Simulation summary

ordered InHf0.5Zr0.5Si in P-3m1 by WC => calculated band gap Eg 0.00 eV
MoSSe, sheet, +1.5% uniaxial strain in its plane, at right angles to a shortest lattice vector by PBE => calculated band gap Eg 1.44 eV
WTeO3Se3 in Cmm2 by r2SCAN+rVV10 => calculated band gap Eg 0.00 eV
ordered CdSe0.5Te0.5 in P-4m2 by HSE06+D4+SOC => calculated band gap Eg 1.07 eV